Calculated properties

Calculations on the aqueous etch step in which H2O cleaves the Ge-Ge bond of GeH2(OH)-GeH3 (cluster model of Ge) with assistance from NH3 (3 extra explicit H2O, [etchant] = 1 M, associative pathway) with ωB97M-V/SMD//B3LYP-D4 (remark: this method missed its lab check; the change with temperature is unreliable; ωB97M-V's barriers for Ge and SiGe are far above those from measured etch rates) yield an effective activation Gibbs energy at 80 °C (maximum rise above the lowest preceding minimum, reactants included) of 127.7 kJ mol⁻¹ and a log₁₀(k_TST/s⁻¹) per bond (80 °C, [etchant] = 1 M) of -6.0. With HSE06 on r2SCAN geometries, we obtain for an In atom (neighbours O at 2.06, 2.14, 2.21, 2.25 and 2.26 Å; nearest metal Zn at 3.01 Å; 3.97 Å from the defect) at an O vacancy with one H 2.7 Å away (charge 0; as H on metal; the missing O was bonded to 2 In and 1 Zn; the metals nearest to the vacant site are In at 1.7 Å, Zn at 2.1 Å, In at 2.2 Å, In at 3.1 Å and Zn at 3.7 Å) in amorphous In-Zn oxide (In:Zn = 1:1) (remark: a learned potential made the glass; this form is never the stable one in HSE06) a Ns↑ − Ns↓ in the atom's PAW sphere of 0.002 electrons, a np↑ − np↓ within the atomic PAW sphere of 0.001 electrons and a d-projected spin population within the atomic PAW sphere of 0.001 electrons. Calculations on a vacancy on the arsenic sublattice complexed with tin incorporated on the gallium sublattice in zinc blende gallium arsenide [F-43m] (+1 charge state, S = 1/2, symmetry close to Cs) with r2SCAN on HSE06 geometries (remark: this charge is never the stable one) yield a total arsenic spin population of 0.36 electrons, a total gallium spin population of 0.55 electrons and a total tin spin population of 0.08 electrons. With r2SCAN+rVV10, we obtain for the etch step (*Si)2(*SiH)CH + F2(g) → (*Si)(*SiH)CHF + *SiF (F2 breaking the C-Si back bond; C in place of the reacting Si atom) on Si(100)(2×1) with two H atoms per dimer (one on each Si) (lateral cell size: 1.18 nm²) an outward surface dipole change per cell from before to after the step, with any gas-phase product removed of -0.18 e Å. Calculations on solid Cr(CH2tBu)4 (CH2tBu has SMILES CC(C)(C)[CH2-]) (molecular crystal, space group Pbca, 8 formula units per primitive cell, an ordered model of a disordered crystal) with rev-vdW-DF2 (remark: this method missed its lab check on differences between like compounds; this functional's sublimation energies depend on the pseudopotentials) yield an electronic sublimation energy (no vibrational corrections) of 112.0 kJ mol⁻¹, a heat of sublimation at 298 K (approximated as static energy − 2RT) of 107.1 kJ mol⁻¹, a static sublimation energy without molecular relaxation of 117.4 kJ mol⁻¹ and a molecular relaxation energy (gas-phase minimum minus isolated molecule at its crystal geometry) of -5.4 kJ mol⁻¹. With r2SCAN, we obtain for Ni at the coincidence-site interface joining Ru(0001) to TiN(001) (solute in place of Ru, 1.1 Å away from the interface plane, areal density one solute per 1.01 nm², 16:11 cell matching, rotation angle 4.3°, TiN in-plane strains of 3.1% and -0.2%) (remark: not checked against measurements; an idealized interface, with no sites tried inside the TiN) a segregation energy from substitutional solution in bulk ruthenium (negative when the solute is bound) of -0.64 eV. Calculations on Ti substituting for Al at the coincidence interface of Al3Sc(111) with N-terminated WC-type TaN(0001) (Γ = 1/0.87 atoms/nm², 1:4 interface supercell, twisted by 0°, TaN lattice strained -1.6% and -1.6%) with r2SCAN (remark: not checked against measurements; an idealized interface, with no sites tried inside the TaN; a lower, rearranged form isn't counted) yield a segregation energy at the most stable site, relative to a substitutional site in bulk Al3Sc (negative = favorable segregation) of -1.18 eV. With PBEsol ΔSCF on r2SCAN geometries, we obtain for Al on Y's site next to a vacancy of O in cubic Y2O3 [Ia-3] (charge -2, on the Y site with 6 O at 2.25 to 2.33 Å, atom: Al with 2 O at 1.83 Å, part of the defect) (remark: such values missed their lab check, which had only other elements) an Al 2p binding energy minus that of aluminum substituting for yttrium in charge state 0 of -2.25 eV. With RPBE//rev-vdW-DF2, we obtain for NiCp(NO) adsorbed on Al-terminated Ni2Al3(10-11) (remark: the same calculation in rev-vdW-DF2 missed its lab check; some starts fell apart, so it may be short-lived) a surface binding energy of the adsorbate, Eb (negative if bound) of -1.90 eV and a formation energy w.r.t. Ni(s) + CH4(g) + NH3(g) + H2O(g) + H2(g) of 7.69 eV. Calculations on an O atom (bonded to 2 In and 2 Ga; 2.69 Å from the defect) at an O vacancy (charge 0; the missing O was bonded to 2 In and 2 Ga; nearest metals Ga at 1.7 Å, Ga at 1.8 Å, In at 2.0 Å, In at 2.4 Å and In at 3.5 Å) in amorphous indium gallium zinc oxide with an atomic ratio of In:Ga:Zn = 3:2:1 with r2SCAN (remark: such values missed their lab check; a learned potential made the glass; includes a lasting rearrangement of the glass) yield a ¹⁷O quadrupolar coupling constant C_Q of -3.48 MHz and a η (EFG) of 0.86. With r2SCAN, we obtain for Zn diffusion along the Σ17 (410)[001] symmetric tilt grain boundary in fcc Cu (remark: this method missed its lab check) an activation energy Q for diffusion parallel to [001], incl. any defect formation of 0.66 eV and an activation energy Q for diffusion parallel to [1-40], incl. any defect formation of 1.29 eV. Calculations on VAl3 [I4/mmm] (D022 structure, in shear on (001) along [010], other stresses relaxed) with r2SCAN yield a strain normal to the shear plane at 1.4% shear strain of 0.0 %, a strain normal to the shear plane at 3.5% shear strain of 0.1 %, a strain normal to the shear plane at 7% shear strain of 0.4 %, a strain normal to the shear plane at 10.5% shear strain of 1.0 %, a strain normal to the shear plane at 14% shear strain of 1.6 % and a strain normal to the shear plane at 17.5% shear strain of 2.4 %. With r2SCAN+rVV10, we obtain for Y-doped wurtzite AlN with Y on 8.33% of cation sites (film orientation (0001), biaxial strain -1%, one Al44Y4N48 SQS, switching path: uniform, via layered hexagonal) (remark: this method missed its lab check; real films switch at far lower fields) a homogeneous-switching coercive field from the path's steepest slope, forward of 39.6 MV/cm and an intrinsic coercive field for backward switching, from the steepest slope of the energy path of 39.5 MV/cm. With PBE0-D3(BJ) on r2SCAN+rVV10 geometries, we obtain for the reaction Si-C + H2S → Si-SH + H-C of one molecule with one Si-C bond in a-SiC:H with 42 at.% H (modeled as Si40C44H60) (bond length 1.89 Å, site chosen for a low product, attacked atom Si (4 C), leaving atom C (1 H, 3 Si, at 84°, 113° and 116° to the bond)) (remark: the glass is a bond-switching model; the highest of 2 saddles) a calculated Γ-point band gap of the cell at the transition state of 4.21 eV. Calculations on SiH2(NHtBu)2 adsorbed on bare Ti(0001) (coverage 0.64 per nm², intact) with rev-vdW-DF2 (remark: the same calculation in r2SCAN+rVV10 missed its lab check; at best metastable, as a reacted form is lower in r2SCAN+rVV10) yield an adsorption energy, negative when adsorption is favourable of -3.09 eV. With PBE0-D3(BJ)/SMD//B3LYP-D4, we obtain for the aqueous oxidation of the Si-Si bond of Si(SiH3)2F-SiH3 (a cluster model of silicon) by H2SO5 (3 further explicit waters, etchant at 1 mol/L, its parts already together, multistep oxidation) (remark: this method missed its lab check; the change with temperature is unreliable) a per-bond log10 TST rate (rate in s⁻¹) for 1 M preassociated etchant at T = 80 °C of -3.3 and a per-bond log10 TST rate (rate in s⁻¹) for 1 M preassociated etchant at T = 130 °C of -2.5.